Simulation summary

## (0001)-oriented wurtzite-phase ZnO, surface-hydroxylated to 5.6 bridging OH groups/nm², surface Zn atom (bonded to 3 O, and to N of the adsorbate; 1.2 Å below the adsorbate-free surface's top heavy atom) beside intact adsorbed NH3, adsorbed at an areal density of 0.92/nm²
r²SCAN ΔSCF on r²SCAN+rVV10 geometries results
remark: the slab has an unscreened polarization field; a bond of the surface opens
core-hole screening contribution to the Zn 2p3/2 BE shift relative to the substrate signal: 0.15 eV